According to LDA, monoclinic Pb2Sn2HgTe5 (#8) has an average volume per atom of 30.6 Å^3/atom.
At the OFR2 level, Ta2VPt (P4/mmm) shows a DOS near EF (about ±0.2 eV) of 0.912 states/eV per atom and an average vF of 3.573 10⁵ m/s.
According to PBEsol, tetragonal Rb2CaCl2I2 (#139) (+2% (001) biaxial strain) has an E_strained − E_unstrained of 4.235 meV atom⁻¹ and a half-trace of the in-plane stress tensor (compression negative) of 0.869 GPa.
At the r2SCAN level, tetragonal Li2TlAlSe4 (#82) (-3% (001) biaxial strain) shows an E_strained − E_unstrained of 5.520 meV atom⁻¹ and a half-trace of the in-plane stress tensor (compression negative) of -1.223 GPa.
At the mBJ level, monoclinic ScGaAl2N4 (#6) shows a harmonic mean of the directional hole effective masses of 2.886 m_0.
At the r²SCAN+SOC level, orthorhombic Cs2NaLiZn2Se4 (#21) shows a calculated energy band gap of 2.14 eV.
At the PBEsol level, trigonal GaAl3N2Sb2 (#156) shows a formation enthalpy of -0.29 eV/atom.
According to PBEsol+DMFT, tetragonal Cr6ZnSi (#123) has a calculated energy band gap of 0.00 eV.